Within DFT-r2SCAN, an O atom (bonded to 3 Ga; 1.90 Å from the defect) at an O vacancy (charge +2; the missing O was bonded to 3 Ga; nearest metals Ga at 1.5 Å, Ga at 2.0 Å, Ga at 2.8 Å, Ga at 3.0 Å and Ga at 3.4 Å) in amorphous Ga-Zn oxide (Ga:Zn = 5:1) (remark: not checked against measurements; a learned potential made the glass; without the cell's charged background, about 0.2 eV higher per unit of positive charge; with the core hole its sign may differ) is found to have a ΔEB(O 1s, initial state) with respect to the pristine-film O average of -0.35 eV and a defect-induced initial-state shift in the O 1s binding energy of the same atom of -0.23 eV.

the reaction MoH2(EtCp)2* → MoH2(cyclo[C(CH2CH2)CHCHCHCH])(EtCp)* + H* on Mo(110) precovered with 1.7 (EtCp) per nm² (1.75 nm² cell) was studied in r2SCAN+rVV10//rev-vdW-DF2 (remark: the same calculation in rev-vdW-DF2 missed its lab check on clean surfaces' barriers; an adsorbate's ring lies on the surface, and has nearly left its metal), where its barrier height from the adsorbed reactant to the transition state equals 1.15 eV.

Within ωB97M-V/SMD//B3LYP-D4, Si–O bond cleavage in SiF3-OSiH3 (a cluster model of SiO2) by F⁻ in aqueous solution (6 additional explicit H₂O, etchant at 1 mol L⁻¹, associative reaction path) (remark: this method missed its lab check) is found to have a Gibbs free energy of the product complex relative to the separated reactants at 25 °C of -33.4 kJ/mol.

An O atom (bonded to 3 Ga; 2.28 Å from the defect) at interstitial H (charge -1; as a hydroxyl; nearest metals Ga at 2.3 Å, Ga at 2.3 Å, Ga at 2.4 Å, Ga at 2.5 Å and Ga at 2.9 Å) in amorphous Ga2O3 (a-Ga2O3) was studied in DFT-r2SCAN (remark: such values missed their lab check; a learned potential made the glass; metals trap two of the electrons; includes a lasting rearrangement of the glass), where its electric quadrupole coupling constant C_Q of the O-17 nucleus equals 6.42 MHz and its EFG asymmetry parameter η equals 0.13.

Within HSE06 on r2SCAN geometries, a Zn atom (neighbours O at 2.00, 2.01, 2.09 and 2.21 Å; H at 1.71 Å; nearest metal Zn at 2.85 Å; 1.71 Å from the defect) at interstitial H (charge -1; as H on metal; nearest metals Zn at 1.7 Å, In at 1.9 Å, Zn at 2.2 Å, Zn at 3.3 Å and Zn at 3.3 Å) in amorphous In-Ga-Zn oxide (In:Ga:Zn = 5:1:6) (remark: such values missed their lab check; a learned potential made the glass; usually not the lowest form at this charge) is found to have a QCC C_Q for Zn-67 of 18.3 MHz and an EFG asymmetry parameter η of 0.71.

the reaction Al(C2H5)(hfac)* → Al(hfac)* + C2H5* on Al/Cu-terminated θ-CuAl2(101) (hfac: hexafluoroacetylacetonate) was studied in harmonic transition-state theory on optB88-vdW//rev-vdW-DF2 (remark: the same calculation in rev-vdW-DF2 missed its lab check on barriers), where its log₁₀ of the forward rate constant kf (s⁻¹) at 200 °C equals 3.5, its log₁₀ of the forward rate constant kf (s⁻¹) at 300 °C equals 5.1, its log₁₀ of the forward rate constant kf (s⁻¹) at 400 °C equals 6.2 and its log10(k_rev/s⁻¹) at 300 °C, per site at unit coverages equals 10.4.

gaseous P(iPr)3 (name: triisopropylphosphine) was studied in G0W0@ωB97X-D3(BJ)//ωB97X-D3(BJ) (remark: not checked against measurements), where its ionisation energy of occupied level 13, counted from the highest, degenerate levels grouped equals 20.6 eV, its ionisation energy of occupied level 14, counted from the highest, degenerate levels grouped equals 22.2 eV, its ionisation energy of occupied level 15, counted from the highest, degenerate levels grouped equals 24.6 eV and its ionisation energy of occupied level 16, counted from the highest, degenerate levels grouped equals 25.3 eV.

the gas-phase silylation MoH2(EtCp)2 + SiH4 → MoH(EtCp)2(SiH3) + H2 was studied in transition-state theory with Eckart tunneling on PW6B95-D3(BJ)//ωB97X-D3(BJ) (remark: not checked against measurements), where its base-10 logarithm of the limiting high-pressure rate constant k∞ in cm³ molecule⁻¹ s⁻¹ at 100 °C equals -39.6, its base-10 logarithm of the limiting high-pressure rate constant k∞ in cm³ molecule⁻¹ s⁻¹ at 200 °C equals -34.2, its base-10 logarithm of the limiting high-pressure rate constant k∞ in cm³ molecule⁻¹ s⁻¹ at 300 °C equals -30.7 and its base-10 logarithm of the limiting high-pressure rate constant k∞ in cm³ molecule⁻¹ s⁻¹ at 400 °C equals -28.2.

the aqueous cleavage of the Ge-Si bond of GeH2F-SiH3 (a cluster model of SiGe) by HF (3 further explicit waters, etchant at 1 mol/L, direct path with no adduct) was studied in LC-ωPBE-D3(BJ)/SMD//B3LYP-D4 (remark: this method missed its lab check; the change with temperature is unreliable; ωB97M-V's barriers for Ge and SiGe are far above those from measured etch rates), where its log10 of the pseudo-first-order Eyring rate constant per bond in s⁻¹ at 80 °C and 1 mol/L etchant equals -13.4.

The removal of one surface atom as GaBr3(g) on initially bare GaN(10-10) with 4.1 N per nm² removed and 3 Br put in place of each (0.99 nm² slab cell) was studied in RPBE//r2SCAN+rVV10 (remark: not checked against measurements; a rebuilt layer, which a real surface needn't reach; an upper bound), where its minimum removal energy over the sites sampled, any ligands coming from the surface equals -0.12 eV.

Within DFT-r2SCAN, an O atom (bonded to 2 Ga and 2 Zn; 2.64 Å from the defect) at interstitial H (charge -1; as H on metal; nearest metals Zn at 1.6 Å, Ga at 1.9 Å, Ga at 2.7 Å, Zn at 2.7 Å and Zn at 3.6 Å) in amorphous oxide with a metal composition of In:Ga:Zn = 1:3:2 (remark: such values missed their lab check; a learned potential made the glass; usually not the lowest form at this charge) is found to have an electric quadrupole coupling constant C_Q of the O-17 nucleus of 2.91 MHz and an EFG asymmetry parameter η of 0.45.

a bilayer of PtSSe (Se-Pt-S from the bottom) on PtSSe (S-Pt-Se from the bottom) in AbC AcB stacking (stacking order: bottom → top, anions: uppercase) was studied in HSE06 on r2SCAN+rVV10 geometries (remark: not checked against measurements), where its VBM relative to the vacuum level above (at 0.23 of the way from Γ to K) equals -6.565 eV, its VBM weight on layer 1 from the bottom equals 52 %, its VBM weight on layer 2 from the bottom equals 48 %, its CBM energy vs. the upper vacuum level (at 0.50 of Γ→M) equals -4.836 eV, its proportion of the conduction-band-edge state localised in layer 1 from the bottom equals 45 % and its proportion of the conduction-band-edge state localised in layer 2 from the bottom equals 55 %.